DFT results

amorphous phase of Hf2Si2O5N2, reaction Hf-N + H2O → Hf-OH + H-N of one molecule with one Hf-N bond, at one 2.08 Å bond picked for a low transition state and for a low product, with the attacked Hf bonded to 3 N and 2 O, and the leaving N to 1 Si and 2 Hf at angles of 97° and 117° to the bond / transition-state theory on r2SCAN+rVV10 (remark: not checked against measurements; a learned potential made the glass; other bonds change too; includes the molecule's move from another atom, where it may react more easily; the attacked bond doesn't fully break; no tunnelling or back reaction) / log10 of the prefactor in s⁻¹ (including the zero-point term, 25 °C) 14.7 / log10 of the prefactor in s⁻¹ (including the zero-point term, 400 °C) 13.8 / log10 of the prefactor in s⁻¹ (including the zero-point term, 900 °C) 13.6
porous organosilicate glass (SiCOH) with a CH3:Si ratio of 2:3 (Si27C18O45H54 model), reaction Si-CH3 + NH3 → Si-NH2 + CH4 of one molecule with one Si-CH3 bond, at one 1.84 Å bond picked as typical, with the attacked Si bonded to 3 O and 1 C, and the leaving C to 3 H and 1 Si at angles of 109°, 111° and 112° to the bond / transition-state theory on r2SCAN+rVV10 (remark: not checked against measurements; the glass is a bond-switching model; no tunnelling or back reaction) / log10 of the prefactor in s⁻¹ (including the zero-point term, 25 °C) 12.8 / log10 of the rate constant in s⁻¹ (once the molecule is beside the bond, 400 °C) -7.8 / log10 of the rate per bond in s⁻¹ (in equilibrium with the gas at 1 bar, 400 °C) -10.7 / log10 of the prefactor in s⁻¹ (including the zero-point term, 400 °C) 11.7 / log10 of the rate constant in s⁻¹ (once the molecule is beside the bond, 900 °C) 0.2 / log10 of the rate per bond in s⁻¹ (in equilibrium with the gas at 1 bar, 900 °C) -3.5
amorphous phase of TiO2, reaction Ti-O + H2O → Ti-OH + H-O of one molecule with one Ti-O bond, at one 1.88 Å bond picked for a low transition state, with the attacked Ti bonded to 5 O, and the leaving O to 3 Ti at angles of 101° and 127° to the bond / transition-state theory on r2SCAN+rVV10 (remark: not checked against measurements; a learned potential made the glass; other bonds change too; the attacked bond doesn't fully break; no tunnelling or back reaction) / log10 of the prefactor in s⁻¹ (including the zero-point term, 25 °C) 14.6 / log10 of the prefactor in s⁻¹ (including the zero-point term, 400 °C) 13.6 / log10 of the prefactor in s⁻¹ (including the zero-point term, 900 °C) 13.3
amorphous phase of SiO2, reaction Si-O + CH3OH → Si-OCH3 + H-O of one molecule with one Si-O bond, at one 1.63 Å bond picked for a low transition state, with the attacked Si bonded to 4 O, and the leaving O to 2 Si at an angle of 125° to the bond / transition-state theory on r2SCAN+rVV10 (remark: not checked against measurements; a learned potential made the glass; no tunnelling or back reaction) / log10 of the prefactor in s⁻¹ (including the zero-point term, 25 °C) 14.8 / log10 of the rate constant in s⁻¹ (once the molecule is beside the bond, 400 °C) 10.0 / log10 of the rate per bond in s⁻¹ (in equilibrium with the gas at 1 bar, 400 °C) 2.4 / log10 of the prefactor in s⁻¹ (including the zero-point term, 400 °C) 13.7 / log10 of the rate constant in s⁻¹ (once the molecule is beside the bond, 900 °C) 11.2 / log10 of the rate per bond in s⁻¹ (in equilibrium with the gas at 1 bar, 900 °C) 3.3
organosilicate glass (SiCOH) with one methyl group to three Si (modelled as Si30C10O55H30), reaction Si-O + H2O → Si-OH + H-O of one molecule with one Si-O bond, at one 1.63 Å bond picked for a low product, with the attacked Si bonded to 3 O and 1 C, and the leaving O to 2 Si at an angle of 151° to the bond / transition-state theory on r2SCAN+rVV10 (remark: not checked against measurements; the glass is a bond-switching model; no tunnelling or back reaction) / log10 of the prefactor in s⁻¹ (including the zero-point term, 900 °C) 13.1
phosphorus-doped oxide (PSG) with 1 P per 8 Si (Si32P4O74 cell), reaction Si-O + HF → Si-F + H-O of one molecule with one Si-O bond, at one 1.62 Å bond picked for a low transition state, with the attacked Si bonded to 4 O, and the leaving O to 2 Si at an angle of 132° to the bond / transition-state theory on r2SCAN+rVV10 (remark: not checked against measurements; the glass is a bond-switching model; no tunnelling or back reaction) / log10 of the prefactor in s⁻¹ (including the zero-point term, 25 °C) 13.5 / log10 of the rate constant in s⁻¹ (once the molecule is beside the bond, 400 °C) 4.6 / log10 of the rate per bond in s⁻¹ (in equilibrium with the gas at 1 bar, 400 °C) 2.3 / log10 of the prefactor in s⁻¹ (including the zero-point term, 400 °C) 12.7 / log10 of the rate constant in s⁻¹ (once the molecule is beside the bond, 900 °C) 7.8 / log10 of the rate per bond in s⁻¹ (in equilibrium with the gas at 1 bar, 900 °C) 3.7
amorphous hydrogenated silicon carbide (a-SiC:H) containing 42 at.% hydrogen (Si40C44H60 model), reaction Si-Si + H2 → Si-H + H-Si of one molecule with one Si-Si bond, at one 2.4 Å bond picked as typical, with the attacked Si bonded to 3 C and 1 Si, and the leaving Si to 1 H, 1 C and 2 Si at angles of 106°, 107° and 115° to the bond / transition-state theory on r2SCAN+rVV10 (remark: not checked against measurements; the glass is a bond-switching model; other bonds change too; the highest of 2 saddles; a higher saddle may lie on the way; no tunnelling or back reaction) / log10 of the prefactor in s⁻¹ (including the zero-point term, 900 °C) 10.2
BPSG (Si28B6P4O75 model, Si:B:P = 14:3:2), reaction Si-O + HF → Si-F + H-O of one molecule with one Si-O bond, at one 1.61 Å bond picked as typical, with the attacked Si bonded to 4 O, and the leaving O to 2 Si at an angle of 150° to the bond / transition-state theory on r2SCAN+rVV10 (remark: not checked against measurements; the glass is a bond-switching model; no tunnelling or back reaction) / log10 of the prefactor in s⁻¹ (including the zero-point term, 25 °C) 12.6 / log10 of the rate constant in s⁻¹ (once the molecule is beside the bond, 400 °C) 1.3 / log10 of the rate per bond in s⁻¹ (in equilibrium with the gas at 1 bar, 400 °C) -2.1 / log10 of the prefactor in s⁻¹ (including the zero-point term, 400 °C) 11.9 / log10 of the rate constant in s⁻¹ (once the molecule is beside the bond, 900 °C) 5.6 / log10 of the rate per bond in s⁻¹ (in equilibrium with the gas at 1 bar, 900 °C) 1.1
hydrogenated amorphous silicon carbonitride (SiCN:H) with 39% H (modelled as Si36N22C28H54), reaction Si-N + H2 → Si-H + H-N of one molecule with one Si-N bond, at one 1.75 Å bond picked for a low transition state, with the attacked Si bonded to 2 N and 2 C, and the leaving N to 1 H and 2 Si at angles of 108° and 115° to the bond / transition-state theory on r2SCAN+rVV10 (remark: not checked against measurements; the glass is a bond-switching model; the highest of 2 saddles; the attacked bond doesn't fully break; no tunnelling or back reaction) / log10 of the prefactor in s⁻¹ (including the zero-point term, 25 °C) 9.4 / log10 of the rate constant in s⁻¹ (once the molecule is beside the bond, 400 °C) -3.3 / log10 of the rate per bond in s⁻¹ (in equilibrium with the gas at 1 bar, 400 °C) -6.0 / log10 of the prefactor in s⁻¹ (including the zero-point term, 400 °C) 9.3 / log10 of the rate constant in s⁻¹ (once the molecule is beside the bond, 900 °C) 1.9 / log10 of the rate per bond in s⁻¹ (in equilibrium with the gas at 1 bar, 900 °C) -0.8
F-doped silicon oxide (SiOF) with 7 at.% F (amorphous Si36F8O68 model), reaction Si-O + NH3 → Si-NH2 + H-O of one molecule with one Si-O bond, at one 1.61 Å bond picked for a low transition state, with the attacked Si bonded to 1 F and 3 O, and the leaving O to 2 Si at an angle of 135° to the bond / transition-state theory on r2SCAN+rVV10 (remark: not checked against measurements; the glass is a bond-switching model; other bonds change too; includes the molecule's move from another atom, where it may react more easily; no tunnelling or back reaction) / log10 of the prefactor in s⁻¹ (including the zero-point term, 25 °C) 14.2 / log10 of the rate constant in s⁻¹ (once the molecule is beside the bond, 400 °C) 5.0 / log10 of the prefactor in s⁻¹ (including the zero-point term, 400 °C) 13.3 / log10 of the rate constant in s⁻¹ (once the molecule is beside the bond, 900 °C) 8.2 / log10 of the prefactor in s⁻¹ (including the zero-point term, 900 °C) 13.0
amorphous Si42C10O64 cell representing H-free SiOC with 9 at.% C, reaction Si-O + H2O → Si-OH + H-O of one molecule with one Si-O bond, at one 1.63 Å bond picked as typical, with the attacked Si bonded to 4 O, and the leaving O to 2 Si at an angle of 134° to the bond / transition-state theory on r2SCAN+rVV10 (remark: not checked against measurements; the glass is a bond-switching model; the attacked bond doesn't fully break; no tunnelling or back reaction) / log10 of the prefactor in s⁻¹ (including the zero-point term, 25 °C) 14.6 / log10 of the rate constant in s⁻¹ (once the molecule is beside the bond, 400 °C) 2.7 / log10 of the rate per bond in s⁻¹ (in equilibrium with the gas at 1 bar, 400 °C) -4.3 / log10 of the prefactor in s⁻¹ (including the zero-point term, 400 °C) 13.5 / log10 of the rate constant in s⁻¹ (once the molecule is beside the bond, 900 °C) 6.9 / log10 of the rate per bond in s⁻¹ (in equilibrium with the gas at 1 bar, 900 °C) -0.2
a-SiN:H with 20 at.% H (Si44N62H26 model), reaction Si-N + H2O → Si-OH + H-N of one molecule with one Si-N bond, at one 1.71 Å bond picked as typical, with the attacked Si bonded to 4 N, and the leaving N to 3 Si at angles of 111° and 131° to the bond / transition-state theory on r2SCAN+rVV10 (remark: not checked against measurements; the glass is a bond-switching model; other bonds change too; the attacked bond doesn't fully break; no tunnelling or back reaction) / log10 of the prefactor in s⁻¹ (including the zero-point term, 25 °C) 14.0 / log10 of the rate constant in s⁻¹ (once the molecule is beside the bond, 400 °C) 1.6 / log10 of the rate per bond in s⁻¹ (in equilibrium with the gas at 1 bar, 400 °C) -10.2 / log10 of the prefactor in s⁻¹ (including the zero-point term, 400 °C) 12.9 / log10 of the rate constant in s⁻¹ (once the molecule is beside the bond, 900 °C) 6.1 / log10 of the rate per bond in s⁻¹ (in equilibrium with the gas at 1 bar, 900 °C) -3.9